Computed values

Crystal	System	Theory	Mean density of states in a window of roughly ±0.2 eV centred on E_F [states/eV per atom]
L12 UIr3	(111)-oriented surface, film thickness 11.6 Å	HSEsol	0.514